Simulation summary

formula, case, method, remark, infrared band strength per cell for out-of-plane polarisation [km/mol]
α-cristobalite SiO₂(101) surface with 4.9 single silanol groups per nm², "band of the O-H stretch of weakly hydrogen-bonded OH bonded to Si (the lower in wavenumber of 2 such; 3 modes per cell) at the reacting site before the step O-H* + Si(nPr)(OMe)3 → O-Si(nPr)(OMe)2* + MeOH, 1.6 nm² supercell", rev-vdW-DF2, not checked against measurements, 51